{"formula": "step in which adsorbed CCCH₂CH₂CHO and adsorbed O react to give adsorbed CCCH₂CH₂CO and adsorbed OH on Ir(100)", "xc": "RPBE//rev-vdW-DF2", "reaction barrier referenced to the separately adsorbed reactants [eV]": 0.37}